DFT results

With r2SCAN shifted to the HSE06 gap, we obtain for KTl(SeH)2 (space group I4/m) a n⊥c (λ = 589 nm) of 2.54 and a c-axis refractive index at 589 nm of 2.45.